| formula | space group | method | formation energy [eV per atom] |
|---|---|---|---|
| Cu₄HfZr₃ | P4mm | r2SCAN meta-GGA | -0.13 |